We ran optB88-vdW//rev-vdW-DF2 on the decomposition of surface-bound CCHCHCHC(C)CHC to surface-bound CCHC(C)CHCHCC and H on Ru(0001) with 3.9 coadsorbed CO per nm² (lateral cell area: 1.02 nm²) (remark: the same calculation in rev-vdW-DF2 missed its lab check on clean surfaces' barriers; the barrier may be too high, as the path starts above the reactants' lowest state) and found that its activation barrier from the adsorbed reactant is 1.67 eV, its reverse activation barrier from the separately adsorbed products is 1.03 eV and its energy of the transition state less that on the clean surface, both relative to the gas is 0.28 eV.

When the reaction Mo(EtCp)2* → Mo(EtCp)* + (EtCp)* on Mo(110) is calculated with rev-vdW-DF2 (remark: this method missed its lab check), the activation barrier from the adsorbed reactant is 0.48 eV.